Simulation summary

The point defect Liᵢ in wurtzite aluminum nitride (in the q = +1 charge state) was studied in DFT-HSE06, where its distance from Li to N (the 4th to 6th nearest N) equals 2.43 Å and its stretching force constant between Li and N (the 4th to 6th nearest N) equals -1.3 eV/Å².